Computed values

surface step SiH₂OC(CH₃)(CHC(CH₃)(O))* → SiHOC(CH₃)(CHC(CH₃)(O))* + H* on the Pt(111) surface; r²SCAN+rVV10//rev-vdW-DF2 (remark: not checked against measurements); reaction energy at infinite separation of the adsorbed species: -1.31 eV
wurtzite GaN (P63mc), Cd on Ga's site next to F on N's site, charge +1, Cs symmetry; r²SCAN; interatomic distance d_F–Ga from the defect F, averaged over 3 adjacent Ga atoms: 2.130 angstrom; total magnetic moment (spin contribution): 0 μB
Mn diffusion along the Σ7 (21-30)[0001] symmetric tilt grain boundary in hcp Ru; PBEsol (remark: the same calculation in r2SCAN missed its lab check); Em of the substitutional Mn–Ru vacancy pair along [0001]: 1.55 eV; Em of the substitutional Mn–Ru vacancy pair along [4-510]: 2.52 eV; manganese interstitial or interstitialcy migration barrier in the [0001] direction: 1.67 eV
amorphous In-Ga-Zn oxide (In:Ga:Zn = 4:2:3), Ga atom (bonded to 4 O; 3.98 Å from the defect) at an O vacancy with one H 3.7 Å away (charge -1; as H on metal; the missing O was bonded to 1 In, 1 Ga and 2 Zn; the metals nearest to the vacant site are Zn at 1.6 Å, In at 2.0 Å, In at 2.2 Å, Zn at 2.3 Å and Ga at 3.0 Å); LAK on r²SCAN geometries (remark: such values missed their lab check; a learned potential made the glass; it may ionize in a larger cell; metals trap two of the electrons, and in HSE06 such forms are almost never as stable as charge +1); ⁷¹Ga NMR quadrupolar coupling parameter C_Q: -14.1 MHz
ordered Ga₀.₂₅Al₀.₇₅P (#215), Clᵢ center, ordered compound, μi set to the pure elements; rev-vdW-DF2 with HSE06 band edges (remark: a lower state may be missing; not checked against measurements); formation energy ΔEf with the Fermi level at the center of the bandgap: 1.96 eV; thermodynamically stable charge state at EF = E_VBM + Eg/2: 1 e
a-HfAl₂O₅, one H2 molecule; rev-vdW-DF2 on r²SCAN+rVV10 geometries (remark: not checked against measurements; a learned potential made the glass; for the intact gas, which may also react with the glass); median lowest-site insertion energy E_ins (5 cells, free-gas reference, negative = bound): 0.33 eV
amorphous indium zinc oxide with an atomic In:Zn ratio of 1:3, In atom (bonded to 6 O; to 5 O without the defect; 3.42 Å from the defect) at an O vacancy holding two H (charge +2; as one H on metal and a hydroxyl; the missing O was bonded to 4 Zn; nearest metals Zn at 1.9 Å, Zn at 1.9 Å, Zn at 2.1 Å, Zn at 3.2 Å and Zn at 3.4 Å); HSE06 on r²SCAN geometries (remark: such values missed their lab check, which had only other elements; a learned potential made the glass); ¹¹⁵In NMR quadrupolar coupling parameter C_Q: -233 MHz
single He atom on free-standing monolayer 1H-MoS₂ with O substituting one S in the top layer; rev-vdW-DF2 on r²SCAN+rVV10 geometries (remark: r2SCAN+rVV10 missed its lab check on the few such cases measured; partly strain, at r2SCAN+rVV10's lattice constant); transition-state energy ETS for crossing the membrane, relative to the free gas: 5.52 eV; permeation barrier measured from the upper-side physisorbed state: 5.55 eV
fluorinated wurtzite ZnO(10-10) with 11.9 F per nm², Xe atom (in FXe; bonded to F, and to O of the surface) of reacted XeF2 (split into FXe (on O) and F (on Zn)), θ = 0.75 nm⁻²; PBEsol ΔSCF on r²SCAN+rVV10 geometries (remark: its lab check passed, but had no case like this; the surface is metastable, as it has a lower form; other products may be lower; less sure, as electrons probably drifted into a level that the hole pulls down); EB(Xe 3d5/2) (adsorbate-free surface E_vac = 0, calibrated to one experimental line): 677.77 eV
bare anatase-phase TiO₂ (101) substrate, C atom (bonded to 2 H, O and C) of intact adsorbed EtOH, θ = 0.86 nm⁻²; r²SCAN ΔSCF on r²SCAN+rVV10 geometries (remark: not checked against measurements); core-level C 1s binding-energy shift relative to C bonded to 2 H, O and C in gaseous EtOH: -0.18 eV; initial-state part of the C 1s shift (relative to C bonded to 2 H, O and C in gaseous EtOH): 1.15 eV; final-state (screening) part of the C 1s shift (relative to C bonded to 2 H, O and C in gaseous EtOH): -1.33 eV
amorphous gallium zinc oxide with an atomic Ga:Zn ratio of 5:1, Ga atom (bonded to 5 O; 3.54 Å from the defect) at an O vacancy holding one H (charge +1; as H on metal; the missing O was bonded to 3 Ga; nearest metals Ga at 1.6 Å, Ga at 2.0 Å, Ga at 3.0 Å, Ga at 3.1 Å and Zn at 3.3 Å); HSE06 on r²SCAN geometries (remark: such values missed their lab check; a learned potential made the glass; includes a lasting rearrangement of the glass); ⁷¹Ga NMR quadrupolar coupling parameter C_Q: 26.6 MHz
NbSi₂ (niobium disilicide) (#180), Bi_Si center, chemical potentials bounded by the elemental phases or spontaneous vacancy formation, competing compounds not considered; optB86b-vdW on r²SCAN geometries (remark: not checked against measurements); defect formation energy of dissolved Bi, Nb-rich chemical potentials, bulk Bi reference: 1.99 eV; defect formation energy of dissolved Bi, Si-rich chemical potentials, bulk Bi reference: 2.79 eV
hexagonal 2H-MoSe₂ (P63/mmc) with Mo sites 4.17% occupied by Sn (6.7×10²⁰ dopants/cm³), bulk layered material, ordered neutral dopants, lattice constants fixed at pristine r2SCAN+rVV10 values, SOC neglected; TASK on r²SCAN+rVV10 geometries (remark: not checked against measurements); calculated center of gravity of the minority-spin in-gap impurity band relative to the valence-band maximum: 0.36 eV; calculated lowest energy of the in-gap impurity band in the minority-spin channel with respect to the valence band edge: 0.03 eV; calculated upper edge of the minority-spin impurity band in the gap, measured from the valence band maximum: 0.54 eV; minority-spin in-gap impurity band filling: 33 %; Sn-projected weight of the in-gap impurity band (minority spin): 2 %; contribution of the atoms neighboring Sn to the minority-spin in-gap impurity band: 6 %
initially clean Si(100)-p(2×2) buckled-dimer surface with F at a coverage of 13.5 × 10¹⁴ cm⁻², one impact of a neutral 50 eV Ar atom, incident 30° off normal, on a line 1.53 Å from F 1.0 Å above the top and 1.74 Å from F 0.9 Å above the top, slab at 0 K, depth measured down from the highest host atom, negative above it; r²SCAN molecular dynamics (remark: one trajectory, not a mean); Ek(slab) after 0.8 fs: 0.00 eV; Ek(slab) after 5 fs: 0.00 eV; Ek(slab) after 9.2 fs: 0.01 eV; Ek(slab) after 13.5 fs: 0.24 eV; Ek(slab) after 17.9 fs: 1.43 eV; Ek(slab) after 22.3 fs: 2.06 eV
reaction Mo(PhEt)2* → Mo(cyclo[C(CHCH3)CHCHCHCHCH])(PhEt)* + H* on Mo(321) precovered with 7.8 H per nm², 1.67 nm² cell, PhEt: ethylbenzene; harmonic transition-state theory on optB88-vdW//rev-vdW-DF2 (remark: the same calculation in rev-vdW-DF2 missed its lab check on clean surfaces' barriers; any barrier to entering the layer is left out; may be too fast, as any rise to the separated fragments isn't counted); log10(sr) at 300 °C, with sr the reactive sticking coefficient without blocking by the layer: 0.0
hydroxylated monoclinic HfO₂(001) surface (7.6 bridging OH/nm²), Hf atom (bonded to 3 N and 2 C, and to 2 O of the surface) of intact adsorbed HfCp(NMe2)3, θ = 0.95 nm⁻²; HSE06 ΔSCF on r²SCAN+rVV10 geometries (remark: its lab check passed, but had no case like this; partly dissociated, with a bond stretched by over 18%; its calibration, in a metal, may not carry over; at best metastable, as a reacted form is lower; less sure for a transition metal in a compound); EB(Hf 4f7/2) (adsorbate-free surface E_vac = 0, calibrated to one experimental line): 20.71 eV
Al replacing Si at the coincidence heterointerface of the tetragonal polymorph of WSi₂, (110) face, and the Ta-terminated (0001) face of WC-prototype TaN, most open Si site, solute density 1/0.71 nm⁻², coincidence cell 4:9, twist 0.2°, ε(TaN) = 3.1%, 2.3%; r²SCAN (remark: not checked against measurements; an idealized interface, with no sites tried inside the TaN); energy change on moving the solute from a substitutional site in bulk WSi₂ to the segregation site: -0.19 eV
rhombohedral perovskite LAO, Cu_Al center, N↑ − N↓ equivalent to 1 μB at q = +1 and 2 μB at q = 0; HISS (remark: such barriers missed their lab check, and real ones can be far lower); classical barrier for hole capture at charge state 0 (configuration-coordinate diagram): 0.09 eV
H-terminated Ge(111) (one H per surface Ge atom), etch step (*Ge)3GeCl + Cl2(g) → (*Ge)2GeCl2 + *GeCl (Cl2 breaking the Ge-Ge back bond), 1.25 nm² supercell; rev-vdW-DF2//r²SCAN+rVV10 (remark: r2SCAN+rVV10 missed its lab check on barriers; a lower path may exist); energy barrier from the adsorbed reactants to the transition state: 0.61 eV; TS energy relative to isolated reactants: 0.33 eV; overall forward barrier (maximum energy rise between any two states in reaction order): 0.61 eV
w-aluminum nitride, nearest-neighbor V_Al–Y_Al pair, charge -1, spin 1, about Cs symmetry, nucleus: Al with 4 N at 1.86 to 1.89 Å, 1.86 Å from the atom with the most spin, mean of 2 alike; PBEsol on HSE06 geometries (remark: the isotropic part lacks core polarization); ²⁷Al isotropic hyperfine coupling constant: -11.5 MHz; ²⁷Al anisotropic hyperfine constant b (A∥ = a + 2b): 0.35 MHz
intermetallic Os₂Al₃ (#139), freestanding 1.88-nm-thick (101)-oriented thin film, atomic layers: 31, termination: Al on both faces, as-cut spacing to next Al layer: 0.59 Å; RPBE on rescaled r²SCAN geometries (remark: functionals differ widely on its moments); largest atomic moment, m_max: 0.22 μB; algebraically smallest magnetic moment on any atom (largest moment defined as positive): 0.00 μB; signed sum of atomic magnetic moments in the 31-atom cell: 0.54 μB
TiN (titanium nitride) (#225), atomic O_ads on the (100) face, (501) vicinal, unreconstructed, [010] step direction, terrace width 10.5 Å, 1 O/8.4 Å of step, O at step with 1 Ti(foot) + 1 Ti(edge) neighbours; RPBE on rescaled PBEsol geometries (remark: not checked against measurements; a single point with large forces left, so relaxing it would change the energy); ΔE vs. lowest-energy terrace site: -1.17 eV
zinc blende cadmium telluride (#216), Se_Te center; r²SCAN+rVV10; Bader charge of the Se atom in charge state 0: -0.82 e
amorphous indium gallium oxide with an atomic In:Ga ratio of 3:1, O atom (bonded to 4 In; 3.93 Å from the defect) at interstitial H (charge +1; as a hydroxyl; nearest metals Ga at 2.4 Å, In at 2.6 Å, In at 2.7 Å, In at 2.9 Å and In at 3.1 Å); LAK on r²SCAN geometries (remark: such values missed their lab check; a learned potential made the glass); C_Q(¹⁷O): 2.74 MHz
SiH3 adsorbed on Si-terminated MnP-type RhSi(011) (axes b < a < c) precovered with 4.4 CH2CHCH2 per nm², 1.58 nm² cell; optB88-vdW//rev-vdW-DF2 (remark: the same calculation in rev-vdW-DF2 missed its lab check on clean surfaces; an adsorbed state may be short-lived); coverage-induced change in adsorption energy from the clean surface (positive if weaker): 0.44 eV
hydroxylated hexagonal La2O3(0001), with 10.0 OH per nm², W atom (in F5W; bonded to 5 F, and to 2 O of the surface) of the adsorbed product of the step O-H* + WF6 → O-WF5* + HF, coverage 0.83 per nm²; HSE06 ΔSCF on r²SCAN+rVV10 geometries (remark: its lab check passed, but had no case like this; one of several forms of this termination; the surface is metastable, as it has a lower form; its calibration, in a metal, may not carry over; the product may have lower forms; a little less sure, as it converged slowly; less sure for a transition metal in a compound); EB(W 4f7/2) (adsorbate-free surface E_vac = 0, calibrated to one experimental line): 40.07 eV
alpha-cristobalite SiO₂ (101) surface carrying 4.9 × 10¹⁴ single silanols/cm², band of the O-H stretch of weakly hydrogen-bonded OH bonded to Si (the lower in wavenumber of 2 such; one mode per cell) at the reacting site before the step O-H* + InMe3 → O-InMe2* + CH4, 1.6 nm² supercell; PBEsol (remark: not checked against measurements); integrated IR absorption intensity per cell, polarised along the surface normal: 15 km/mol
baddeleyite (zirconium dioxide), nearest-neighbor La_Zr–Hf_Zr pair, charge 0, spin 1/2, about C1 symmetry, nucleus: La with 7 O at 2.25 to 2.45 Å, part of the defect, 2.38 Å from the atom with the most spin; DD-PBE0 on HSE06 geometries (remark: a lower, rearranged state exists); spin-up minus spin-down electron count in the atom's Voronoi cell: 0.022 electrons
β-Si₃N₄(0001) with NH₂ and NH coverages of 6.0 and 6.0 nm⁻², band of the N-H stretch of weakly hydrogen-bonded NH2 bonded to Hf and Si (mixed with the antisymmetric N-H stretch of hydrogen-bonded NH2 bonded to Hf and Si; the higher in wavenumber of 2 such; one mode per cell) at the reacting site after the step N-H* + HfI4 → N-HfI3* + HI, 1.5 nm² supercell; PBEsol (remark: not checked against measurements; the product may have lower forms); integrated IR absorption intensity per cell, polarised along the surface normal: 21 km/mol
cubic yttria, nearest-neighbor V_O–N_O pair, charge +2, spin 1/2, about C1 symmetry, nucleus: N with 4 Y at 2.21 to 2.89 Å, part of the defect and with the most spin; HSE06; p-orbital spin population in the atom's PAW sphere: 0.530 electrons
amorphous InGaZnO₄ with 6.9 OH/nm², band of the symmetric C-H stretch of CH3 bonded to C (2 modes per cell) at the reacting site before the step O-AlMe(OiPr)* + H2O → O-Al(OH)(OiPr)* + CH4 (earlier: AlMe2(OiPr) monomer binds at O-H and loses Me as CH4), 1.2 nm² supercell; rev-vdW-DF2 (remark: not checked against measurements; one small patch, and a learned potential made the glass); integrated IR absorption intensity per cell, polarised along the surface normal: 4.8 km/mol
Nb (niobium) (#229), iron on the niobium sublattice at the γus configuration for (110) slip by 1/2[1-11]; RPBE on r²SCAN geometries (remark: not checked against measurements; this method finds another magnetic state); segregation energy at the site closest to the fault plane (negative = bound): 0.056 eV